First-principles data

hafnium oxide (No. 29), Mg–La defect pair (Mg$_\text{Hf}$–La$_\text{Hf}$), lowest-energy configuration for each charge state / hybrid DFT (HSE06) (remark: the pair may not be bound; not checked against measurements) / lowest principal value of the elastic dipole (positive if it expands the crystal) (charge -3, Fermi level at the valence band top): 13.1 eV / middle principal value of the elastic dipole (positive if it expands the crystal) (charge -3, Fermi level at the valence band top): 24.6 eV / highest principal value of the elastic dipole (positive if it expands the crystal) (charge -3, Fermi level at the valence band top): 31.6 eV
theta-Al2O3 (C2/m), interstitial Cr, in the lowest form on its migration path / hybrid DFT (HSE06) (remark: a rival form or path lies close; the supercell may bias an open shell's anisotropy; not checked against measurements) / lowest principal value of the elastic dipole (positive if it expands the crystal) (charge 0): 10.0 eV / middle principal value of the elastic dipole (positive if it expands the crystal) (charge 0): 24.8 eV / highest principal value of the elastic dipole (positive if it expands the crystal) (charge 0): 28.5 eV
gallium nitride, S–Ca defect pair (S$_\text{N}$–Ca$_\text{Ga}$), lowest-energy configuration for each charge state / hybrid DFT (HSE06) (remark: not checked against measurements) / lowest principal value of the elastic dipole (positive if it expands the crystal) (charge 0): 20.5 eV / middle principal value of the elastic dipole (positive if it expands the crystal) (charge 0): 31.4 eV / highest principal value of the elastic dipole (positive if it expands the crystal) (charge 0): 31.4 eV
4H-silicon carbide, vacancy–Si defect pair (v$_\text{C}$–Si$_\text{C}$), lowest-energy configuration for each charge state / DFT (r2SCAN) (remark: not checked against measurements) / lowest principal value of the elastic dipole (positive if it expands the crystal) (charge +1, Fermi level at the valence band top): 8.6 eV / middle principal value of the elastic dipole (positive if it expands the crystal) (charge +1, Fermi level at the valence band top): 19.9 eV / highest principal value of the elastic dipole (positive if it expands the crystal) (charge +1, Fermi level at the valence band top): 29.1 eV
HZO (No. 7), W–Sc defect pair (W$_\text{Hf}$–Sc$_\text{Hf}$), ordered alloy, lowest-energy configuration for each charge state / DD-r²SCAN (remark: the supercell may bias an open shell's anisotropy; not checked against measurements) / lowest principal value of the elastic dipole (positive if it expands the crystal) (charge 0): -7.5 eV / middle principal value of the elastic dipole (positive if it expands the crystal) (charge 0): -5.3 eV / highest principal value of the elastic dipole (positive if it expands the crystal) (charge 0): -3.8 eV
monoclinic zirconia, Ga–C defect pair (Ga$_\text{Zr}$–C$_\text{O}$), lowest-energy configuration for each charge state / hybrid DFT (HSE06) (remark: not checked against measurements) / lowest principal value of the elastic dipole (positive if it expands the crystal) (charge +1, Fermi level at the valence band top): -5.6 eV / middle principal value of the elastic dipole (positive if it expands the crystal) (charge +1, Fermi level at the valence band top): -0.3 eV / highest principal value of the elastic dipole (positive if it expands the crystal) (charge +1, Fermi level at the valence band top): 10.9 eV
alpha-quartz SiO2 (P3221), F on O's site next to Mg on Si's site, in its lowest form at each charge / DFT (r2SCAN) (remark: not checked against measurements) / lowest principal value of the elastic dipole (positive if it expands the crystal) (charge -1, Fermi level at the valence band top): 1.2 eV / middle principal value of the elastic dipole (positive if it expands the crystal) (charge -1, Fermi level at the valence band top): 2.6 eV / highest principal value of the elastic dipole (positive if it expands the crystal) (charge -1, Fermi level at the valence band top): 7.8 eV